Calculated properties

RPBE//r²SCAN+rVV10 run on β-ZrF4(100), reaction Zr(dmae)3* + F* → Zr vacancy + ZrF(dmae)3(g) (dmae = 2-dimethylaminoethoxide) at a top Zr atom (originally bonded to 6 F), 1.54 nm² cell (remark: not checked against measurements; a state may be metastable) finished: E_des of the etch product = -0.91 eV
rev-vdW-DF2//r²SCAN+rVV10 run on fluorinated (110) face of rutile-phase SnO₂ carrying 9.3 fluorine atoms per square nanometer, reaction Sn(NMe2)* + 3 F* → Sn vacancy + SnF3(NMe2)(g) at a top Sn atom (originally bonded to 5 O and 1 F), 1.29 nm² surface cell (remark: not checked against measurements; a ligand is more a radical than an anion; electrons also move or pair; its electronic state is in doubt; sensitive to the slab's thickness) finished: E_des of the etch product = 5.41 eV
r²SCAN+rVV10 run on ZnF₂(110) slab with one more ZnF₂ unit, reaction Zn(PMe3)2* + 2 F* → ZnF2(PMe3)2(g) at the added Zn atom (originally bonded to 5 F), 1.65 nm² surface cell (remark: not checked against measurements; a state may be metastable) finished: E_des of the etch product = 3.55 eV
rev-vdW-DF2//r²SCAN+rVV10 run on fluorinated monoclinic ZrO₂(1̄11) surface at a F coverage of 18.0 nm⁻², reaction Zr(acac)3* + F* → Zr vacancy + ZrF(acac)3(g) at a top Zr atom (originally bonded to 6 F; already out on the surface, 6.4 Å from its lattice site), rebuilt surface, 1.33 nm² simulation cell (remark: not checked against measurements; crowded by its periodic images; the surface has many rebuilt forms, and lower ones may exist; the surface is metastable, as it has a lower form) finished: E_des of the etch product = 3.33 eV
RPBE//r²SCAN+rVV10 run on (001) SnF₄ surface, reaction Sn(NH2)2* + 2 F* → Sn vacancy + SnF2(NH2)2(g) at a top Sn atom (originally bonded to 6 F), 1.65 nm² surface cell (remark: not checked against measurements) finished: E_des of the etch product = 2.33 eV
rev-vdW-DF2//r²SCAN+rVV10 run on β-phase ZrF₄(100) with a single added ZrF₄ unit, reaction Zr(CH3COO)3* + F* → ZrF(CH3COO)3(g) at the added Zr atom (originally bonded to 6 F), 1.54 nm² surface cell (remark: not checked against measurements; crowded by its periodic images) finished: E_des of the etch product = 2.88 eV
ωB97M-V//r²SCAN+rVV10 run on (101̄4) MnCl₂ surface, reaction Mn(OH)* + Cl* → Mn vacancy + MnCl(OH)(g) at a top Mn atom (originally bonded to 5 Cl), 1.58 nm² surface cell (remark: not checked against measurements) finished: E_des of the etch product = 3.65 eV
ωB97M-V//r²SCAN+rVV10 run on chlorinated monoclinic HfO2(-111), with 9.2 Cl per nm², reaction Hf(OH)3* + Cl* → Hf vacancy + HfCl(OH)3(g) at a top Hf atom (originally bonded to 4 O and 3 Cl), 1.31 nm² cell (remark: not checked against measurements; a state may be metastable; includes the strain of a crowded layer; may include a rearrangement of the surface) finished: E_des of the etch product = 4.02 eV
ωB97M-V//r²SCAN+rVV10 run on (110) MgF₂ surface, reaction Mg(Me2amd)* + F* → Mg vacancy + MgF(Me2amd)(g) (Me2amd = N,N'-dimethylacetamidinate) at a top Mg atom (originally bonded to 5 F), 1.58 nm² surface cell (remark: not checked against measurements) finished: E_des of the etch product = 5.56 eV
HSE06-D3(BJ)//r²SCAN+rVV10 run on clean β-Ga₂O₃(010), reaction GaCl3(N2H4)* + 3 H* (on O) → Ga vacancy holding 3 H + GaCl3(N2H4)(g) at a top Ga atom (originally bonded to 3 O), 1.37 nm² surface cell (remark: not checked against measurements; a state may be metastable; the surface is metastable, as it has a lower form) finished: E_des of the etch product = 3.90 eV
ωB97M-V//r²SCAN+rVV10 run on surface-fluorinated bixbyite In₂O₃(111) (F coverage: 3.4 atoms/nm²), reaction In(OH)3* → In vacancy + In(OH)3(g) at a top In atom (originally bonded to 3 O and 3 F), 1.78 nm² surface cell (remark: not checked against measurements) finished: E_des of the etch product = 7.00 eV
HSE06-D3(BJ)//r²SCAN+rVV10 run on NiCl₂(101̄4) slab with one more NiCl₂ unit, reaction Ni(Me2amd)* + Cl* → NiCl(Me2amd)(g) (Me2amd = N,N'-dimethylacetamidinate) at the added Ni atom (originally bonded to 4 Cl), 1.44 nm² surface cell (remark: not checked against measurements) finished: E_des of the etch product = 2.18 eV